Calculated properties

GGA-PBE gives Nb5O12 (space group C2) (+0.8% biaxial strain parallel to (100)) a calculated energy band gap of 0.00 eV.
mBJ gives zinc-blende AlP (space group F-43m) (on the lattice of GaP) a calculated energy band gap of 2.45 eV. When unstrained AlP (cubic, F-43m) is measured, the band gap is 2.42 eV.
r2SCANh gives KRbInLiCl6 (space group F-43m) a calculated energy band gap of 4.38 eV.
GGA-PBEsol predicts that AgNO3 (space group R-3c) has a calculated energy band gap of 0.00 eV.
PBE0@PBE gives Cs2O6IBr (space group Cm) (-2% biaxial strain in the (001) plane) a calculated energy band gap of 5.05 eV.
HSE06@PBE gives BAlP2 (space group R3m) a calculated energy band gap of 1.17 eV.
r²SCAN gives LaMg2 (space group Fd-3m) (lattice fixed to that of LaAl2) a calculated energy band gap of 0.00 eV. Experiment gives unstrained LaMg2 (C15, Fd-3m) a band gap of 0 eV (a metal, no gap).
PBE0@PBE predicts that LiNbO3 (space group C2/m) (+1% axial strain in the [010] direction) has a calculated energy band gap of 6.34 eV. In the lab, unstrained LiNbO3 (R3c) shows a band gap of 4.0 eV (approximate value).
r²SCAN gives CuO (space group P42/mmc) (+0.8% biaxial strain parallel to (001)) a calculated energy band gap of 0.00 eV.
GGA-PBE predicts that GaSc3N4 (space group Imma) has a calculated energy band gap of 0.36 eV.
HSE06 gives Na6PBi (space group P-6m2) a calculated energy band gap of 0.28 eV.
PBE0 gives SnGe13 (space group Cm) a calculated energy band gap of 0.27 eV.